Computed values

Ga$_3$AlP$_4$ (P$\bar{4}$3m), Pd$_{\mathrm{i}}$, ordered alloy, chemical potentials referenced to the elemental phases | rev-vdW-DF2 with HSE06 band edges (remark: a lower state may be missing; not checked against measurements) | defect formation energy with E$_F$ halfway between the VBM and CBM: 1.18 eV | lowest-formation-energy charge state at midgap: 0.00 e
zinc-blende AlP (F-43m), Bi on Al's site, with the pure elements as reservoirs | DFT-HSE06 (remark: not checked against measurements) | defect formation energy with E$_F$ halfway between the VBM and CBM: 3.18 eV | lowest-formation-energy charge state at midgap: 1 e | ΔE$_f$(q = +2) with the Fermi energy at the VBM: 1.30 eV | ΔE$_f$(q = +1) with the Fermi energy at the VBM: 2.04 eV | ΔE$_f$(q = 0) with the Fermi energy at the VBM: 3.37 eV
Al$_7$BN$_8$ (Cm), Se$_{\mathrm{N}}$, ordered alloy, 2a site coordinated by 1 B and 3 Al at an average distance of 1.83 Å, chemical potentials set to those of the pure elements | rev-vdW-DF2 with HSE06 band edges (remark: a lower state may be missing; not converged with the cell's size; not checked against measurements) | defect formation energy with E$_F$ halfway between the VBM and CBM: 3.74 eV | lowest-formation-energy charge state at midgap: 1 e
GaAl3P4 (P-43m), Sc on Ga's site, an ordered alloy, with the pure elements as reservoirs | r2SCAN with HSE06 band edges (remark: not checked against measurements) | defect formation energy with E$_F$ halfway between the VBM and CBM: -0.73 eV | lowest-formation-energy charge state at midgap: 0.00 e